CuPt-ordered GaAlAs$_2$ [R3m], Mg$_{Al}$ defect / hybrid DFT (HSE06) / transition level ε(0/-1) measured from the VBM: 0.04 eV / transition level ε(0/-1) measured down from the CBM: 1.67 eV
Ba2InO3F [P4/nmm], Mg on In's site / r2SCAN with HSE06 band edges (remark: further charges may be stable) / photoluminescence linewidth at 300 K for recombination of a conduction-band electron with the defect in charge state 0: 0.56 eV
monoclinic cesium yttrium molybdenum oxide (CsYMo$_2$O$_8$) [P2/c], (10$\bar{1}$) slab, top layer half a plane of O, then O, from the bulk band edges / hybrid DFT (HSE06) / IP: 8.5 eV
tetragonal barium zirconium titanium oxide (Ba$_4$Zr$_3$TiO$_{12}$) [P4/mmm], (001) slab, top layer BaO, then TiO$_2$, from the bulk band edges / DFT (r2SCAN) / IP: 3.4 eV
monoclinic silver chromium fluoride (AgCrF$_4$) [P2$_1$/c], (100) slab, top layer half a plane of Ag, then F / r2SCAN+U / outward shift δz of outer Ag atoms with respect to mid-slab: -0.61 Å
wolframite-type MgWO4 [P2/c], Mg vacancy, in the growth that favours it most / r2SCAN with HSE06 band edges (remark: further charges may be stable) / defect formation energy E^f for a mid-gap Fermi level: 2.05 eV
LiH [Fm-3m], Cu on Li's site / r2SCAN with HSE06 band edges / E$_{ZPL}$ (electron capture, initial charge +1): 2.40 eV / relaxation energy for electron capture in charge state +1: 0.85 eV / mean phonon energy of the q → q − 1 electron-capture transition with q = +1: 129 meV / Huang–Rhys factor (lower bound) for electron capture in the +1 charge state: 6.6 / classical ΔE$_b$ for nonradiative electron capture at charge +1: 0.70 eV / luminescence peak if a centre of charge +1 captures an electron radiatively: 1.55 eV
rhombohedral NpHICl [R3m] / r2SCAN+rVV10 / layer thickness z$_{max}$ − z$_{min}$ from atomic coordinates: 3.93 Å / layer strain upon isolation from the bulk: 0.0 % / basal spacing of the crystal: 7.10 Å / closest interlayer contact distance: 3.94 Å
Ba2In2O5 [Ima2], K on Ba's site / r2SCAN with HSE06 band edges (remark: further charges may be stable) / unpaired electron number in the q = 0 state: 1 / unpaired electron number in the q = -1 state: 0.00
Cd4BeS5 [I-4], S vacancy, site 2c at 0 0.5 0.25 / hybrid DFT (HSE06) / transition level ε(+2/0) measured from the VBM: 1.41 eV / transition level ε(+2/0) measured down from the CBM: 1.19 eV
Y5Ge4 [Cmce], (110) surface, ending in half a plane of Y over Y and Ge / DFT (r2SCAN) / surface energy per unit area: 1.3 J/m^2
orthorhombic TiNi$_2$Cu intermetallic [Pmmn], (100) slab, top layer TiNi$_2$Cu, then TiNi$_2$Cu / DFT (r2SCAN) / work function: 4.7 eV
wurtzite ZnO [P6$_3$mc], Na$_{Zn}$-Al$_{Zn}$ complex / hybrid DFT (HSE06) (remark: a level of Na_Zn may be missing) / binding energy for Al$_{Zn}^{+1}$ + Na$_{Zn}^{-1}$ ⇌ (Al$_{Zn}$–Na$_{Zn}$)$^{0}$ (positive if bound): 0.60 eV
BaYCuTe2Se [Cmcm], K on Ba's site / r2SCAN+rVV10 with HSE06 band edges / transition level ε(0/-1) measured from the VBM: 0.03 eV / transition level ε(0/-1) measured down from the CBM: 1.24 eV
delafossite CuScO2 [R-3m], Sc on Cu's site / hybrid DFT (HSE06) / transition level ε(-1/-2) measured from the VBM: 3.37 eV / transition level ε(-1/-2) measured down from the CBM: 0.23 eV
rhombohedral Zn$_4$Se$_3$S [R3m], S$_{Zn}$ defect, on the 3a site, fractional coordinates 0, 0, 0 / r2SCAN with HSE06 band edges / transition level ε(+1/0) measured from the VBM: 0.38 eV / transition level ε(+1/0) measured down from the CBM: 2.09 eV / transition level ε(0/-2) measured from the VBM: 1.43 eV / transition level ε(0/-2) measured down from the CBM: 1.04 eV
tetragonal silver mercury gallium sulfide (AgHg$_2$GaS$_4$) [I$\bar{4}$2m], Mn$_{Ga}$ defect / r2SCAN with HSE06 band edges (remark: further charges may be stable) / transition level ε(+2/+1) measured from the VBM: 0.14 eV / transition level ε(+2/+1) measured down from the CBM: 1.05 eV / transition level ε(+1/0) measured from the VBM: 0.49 eV / transition level ε(+1/0) measured down from the CBM: 0.70 eV / transition level ε(0/-1) measured from the VBM: 0.72 eV / transition level ε(0/-1) measured down from the CBM: 0.46 eV
wurtzite AlN, B$_{Al}$ defect / hybrid DFT (HSE06) / transition level ε(+1/0) measured from the VBM: 0.54 eV / transition level ε(+1/0) measured down from the CBM: 5.06 eV
monoclinic Zn$_3$TeS$_2$ [Cc], Ce$_{Zn}$ defect, on the 4a site, fractional coordinates 0.04, 0.24, 0.5 / r2SCAN with HSE06 band edges (remark: further charges may be stable) / unpaired electron number in the q = +1 state: 1 / unpaired electron number in the q = 0 state: 2
rutile SnO$_2$ [P4$_2$/mnm], H$_{i}$-V$_{O}$ complex / hybrid DFT (HSE06) / binding energy for E$_F$ at the VBM (positive if bound): -0.60 eV / binding energy for E$_F$ at midgap (positive if bound): -0.60 eV
orthorhombic CaZrO$_3$ [Pnma], V$_{O}$ defect, Wyckoff 4c, x = 0.46, y = 0.25, z = 0.61 / r2SCAN with HSE06 band edges (remark: further charges may be stable) / transition level ε(+2/+1) measured from the VBM: 3.69 eV / transition level ε(+2/+1) measured down from the CBM: 1.95 eV / transition level ε(+1/0) measured from the VBM: 4.61 eV / transition level ε(+1/0) measured down from the CBM: 1.03 eV
triclinic ZnGa$_3$ON$_3$ [P1], N$_{O}$ defect, on the 1a site, fractional coordinates 0.16, 0.83, 0.45 / r2SCAN with HSE06 band edges (remark: further charges may be stable) / unpaired electron number in the q = 0 state: 1 / unpaired electron number in the q = -1 state: 0.00
orthorhombic LaNi$_3$In$_6$ intermetallic [Pmmn], (010) slab, top layer half a plane of In, then half a plane of In, Ni, LaNiIn$_2$, Ni, 2 In, 2 In and Ni / DFT (r2SCAN) / work function: 4.0 eV
monoclinic Zn$_3$Se$_2$S [Cc], V$_{S}$ defect / r2SCAN with HSE06 band edges / transition level ε(+2/0) measured from the VBM: 1.37 eV / transition level ε(+2/0) measured down from the CBM: 1.30 eV / transition level ε(0/-2) measured from the VBM: 2.39 eV / transition level ε(0/-2) measured down from the CBM: 0.29 eV